DFT results

At the r2SCAN meta-GGA level, MnPt2Si (space group Cmcm, No. 63) shows a spectral bandwidth of optical hyperbolicity of 0.00 eV, a C*ab of 0.0, a perceptual lightness L* of 75, an a* value of 0.00, a b* color value (+ yellow, − blue) of 0.0 and a minimum ħω_p over polarizations of 3.82 eV. At the r2SCAN meta-GGA level, SnPd5Te2 (space group Pbam, No. 55) shows a spectral bandwidth of optical hyperbolicity of 0.00 eV, a C*ab of 9, a perceptual lightness L* of 80, an a* value of 2, a b* color value (+ yellow, − blue) of 9 and a minimum ħω_p over polarizations of 3.42 eV. According to r2SCAN+rVV10, pyrite-type RhTe2 has a spectral bandwidth of optical hyperbolicity of 0.00 eV, a C*ab of 2, a perceptual lightness L* of 75, an a* value of 0.00, a b* color value (+ yellow, − blue) of -2 and a minimum ħω_p over polarizations of 4.01 eV. According to r2SCAN meta-GGA, W2Ta (space group P63/mmc, No. 194) has a spectral bandwidth of optical hyperbolicity of 0.00 eV, a C*ab of 3, a perceptual lightness L* of 79, an a* value of 0.00, a b* color value (+ yellow, − blue) of -3 and a minimum ħω_p over polarizations of 3.42 eV.